dimerized Si(100) (2×1) with one Si-H bond on every dimer atom vs. a-SiO₂ with [OH] = 4.1 nm⁻², initial uptake of PH3 with no inhibitor, precursor pressure of 10 Pa by transition-state theory on r2SCAN+rVV10 (no better than guessing on published processes) (remark: this method missed its lab check on sticking probabilities; first steps on ideal surfaces, not a film's selectivity; one patch of a glass that a learned potential made; the limits are for a further step that takes 1 s or no time; the slab has a lower form; this approach missed its lab check on selectivity) => lower limit of log10 of the uptake rate on H-terminated Si over that on SiO2 (400 °C) 3.8, lower limit of log10 of the uptake rate on H-terminated Si over that on SiO2 (500 °C) 1.9, lower limit of log10 of the uptake rate on H-terminated Si over that on SiO2 (600 °C) 0.2, upper limit of log10 of the uptake rate on H-terminated Si over that on SiO2 (400 °C) 7.7, upper limit of log10 of the uptake rate on H-terminated Si over that on SiO2 (500 °C) 7.8, upper limit of log10 of the uptake rate on H-terminated Si over that on SiO2 (600 °C) 7.0